Simulation summary

When Y4S3O4 in Amm2 is calculated with PBEsol, the average electron effective mass is 0.33 m0.
We ran PBEsol on TaVPt6 in Cmmm (+1.6% biaxial strain in the (001) plane) (remark: without LO-TO splitting) and found that its highest optical phonon frequency at Γ is 195 cm⁻¹.
When tetragonal YIrP<sub>2</sub> in I-4m2 is calculated with TM, the electronic DOS in a window of about ±0.2 eV centered on the Fermi energy is 0.436 states/eV per atom and the average Fermi velocity is 4.703 10⁵ m/s.
We ran r²SCAN on rhombohedral BaAgAl<sub>2</sub> in R-3m (remark: doubtful) and found that its ab-plane unscreened plasma frequency is 4.974 eV and its c-axis Drude plasma frequency is 3.482 eV.
We ran rVV10 on triclinic W<sub>2</sub>O<sub>2</sub>I<sub>7</sub>Br in P1 and found that its lattice parameter a is 7.194 angstrom, its b lattice parameter is 7.237 angstrom, its unit cell dimension c is 7.656 angstrom, its crystallographic density D<sub>x</sub> is 6.135 g/cm³ and its average nearest-neighbor distance ⟨d<sub>NN</sub>⟩ is 2.446 angstrom.
We ran HSE06 on cubic Ti<sub>3</sub>TaC in Pm-3m and found that its formation energy per atom is -0.32 eV per atom.
We ran MACE-MPA-0 (machine-learned potential) on rhombohedral Au<sub>6</sub>TeO<sub>6</sub> in R-3 and found that its wavenumber of the lowest-lying optical phonon at the Brillouin zone centre (negative if imaginary) is 39.17 cm⁻¹.
We ran HSE06 on tetragonal BeZnSi<sub>2</sub>Sb<sub>4</sub> in I-4 and found that its formation energy per atom is -0.01 eV per atom.
We ran r²SCAN on orthorhombic Na<sub>2</sub>TaNbO<sub>6</sub> in Imm2 and found that its crystallographic density D<sub>x</sub> is 5.584 g/cm³, its average nearest-neighbor distance ⟨d<sub>NN</sub>⟩ is 2.029 angstrom, its lattice parameter a is 5.590 angstrom, its b lattice parameter is 7.852 angstrom, its unit cell dimension c is 5.635 angstrom and its average distance from the Na site to its 12 nearest neighbors is 2.806 angstrom.
When cubic Pb<sub>3</sub>SrO<sub>4</sub> in Pm-3m is calculated with SevenNet-l3i5 (machine-learned potential), the Poisson's ratio ν<sub>H</sub> in the Hill approximation is 0.307, the v<sub>L</sub> (polycrystal) is 3.804 km s⁻¹, the transverse sound velocity v<sub>t</sub> of the polycrystalline aggregate is 2.007 km s⁻¹ and the Debye temperature from elastic constants is 255.2 K.
We ran r²SCAN on trigonal CdZn<sub>5</sub>S<sub>4</sub>Se<sub>2</sub> in P3m1 (at 2 gigapascals) and found that its wavenumber of the lowest-lying optical phonon at the Brillouin zone centre (negative if imaginary) is 29.60 cm⁻¹, its average ε<sub>∞</sub> is 5.761, its long-wavelength refractive index n<sub>∞</sub> averaged over polarisation directions is 2.400 and its optical anisotropy Δn (n<sub>e</sub> − n<sub>o</sub>) is 0.019.
When Hf2GaZn3 in R-3m is calculated with PBEsol, the wavenumber of the lowest-lying optical phonon at the Brillouin zone centre (negative if imaginary) is 91.32 cm⁻¹, the phonon-induced electrical resistivity parallel to the basal plane at 300 K is 34.38 uOhm cm, the 300 K lattice-scattering resistivity along c is 33.22 uOhm cm, the electron-phonon coupling constant λ is 0.386 and the mean free path l<sub>e</sub> of conduction electrons at 300 K is 4.083 nm.
We ran r2SCAN+D3(BJ)-ATM on orthorhombic BaCaLa<sub>2</sub>O<sub>5</sub> in Immm (remark: without LO-TO splitting) and found that its highest optical phonon frequency at Γ is 695 cm⁻¹.
We ran MACE-MPA-0 (machine-learned potential) on monoclinic Sr<sub>2</sub>ZnO<sub>2</sub>I<sub>2</sub> in C2/m and found that its G<sub>VRH</sub> is 10.88 GPa, its VRH Young's modulus is 29.91 GPa, its Poisson's ratio ν<sub>H</sub> in the Hill approximation is 0.375, its v<sub>L</sub> (polycrystal) is 3.321 km s⁻¹, its transverse sound velocity v<sub>t</sub> of the polycrystalline aggregate is 1.485 km s⁻¹ and its Debye temperature from elastic constants is 169.9 K.
We ran PBEsol on CaZrO3 in R3c (remark: without LO-TO splitting) and found that its highest optical phonon frequency at Γ is 759 cm⁻¹.
We ran r²SCAN on cubic MgScCu<sub>4</sub> in F-43m (with the lattice vectors of MgYCu<sub>4</sub>) and found that its electronic DOS in a window of about ±0.2 eV centered on the Fermi energy is 0.498 states/eV per atom, its unscreened plasma energy averaged over polarisation directions is 4.774 eV and its orientationally averaged ρλ figure of merit is 12.29 10⁻¹⁶ Ω m².
When LaPd4Zn in Cmmm is calculated with SCAN, the electronic DOS in a window of about ±0.2 eV centered on the Fermi energy is 0.345 states/eV per atom.
We ran PBEsol on monoclinic SrLaAgS<sub>3</sub> in C2/m and found that its average electron effective mass is 0.45 m0.
When Ca2SnF8 in C2/m is calculated with DD-RSH-CAM, the calculated minimum vertical band gap is 11.41 eV.
When tetragonal SrSe<sub>3</sub> in P-42<sub>1</sub>m is calculated with GW (G0W0@HSE06), the calculated bandgap energy is 2.52 eV.
We ran PBEsol on ZnCd2 in Fm-3m (on the lattice of ZnSn2) and found that its mean free path l<sub>e</sub> of conduction electrons at 300 K is 7.692 nm.
When triclinic ZnTaVO<sub>6</sub> in P1 is calculated with HSE06 (remark: doubtful: the cell and its end members may not have kept one structure), the formation energy referenced to the C2 phases of ZnV<sub>2</sub>O<sub>6</sub> and ZnTa<sub>2</sub>O<sub>6</sub> is 37.01 meV atom⁻¹.
When orthorhombic SrPd<sub>2</sub>Al in Pmmn is calculated with LDA (remark: doubtful: it includes the strain energy of another functional's geometry), the formation energy per atom is -0.74 eV per atom.
When orthorhombic YMoO<sub>3</sub> in Pnma (+2.4% uniaxial deformation along [001]) is calculated with LDA (remark: not the ground state), the net spin moment is 0.20 Bohr magnetons per atom.